r2SCAN+rVV10 predicts that K6CoS4 (P63mc) has an E(VB) − E(VB−1) in the spin channel of the valence-band maximum of 0.00 eV.
r²SCAN predicts that Ni4Sb (Imma) has a Ni 3d partial density of states at the Fermi level per eV per Ni atom of 1.02, a Sb 5s partial density of states at the Fermi level per eV per Sb atom of 0.042 and a Sb 5p partial density of states at the Fermi level per eV per Sb atom of 0.30.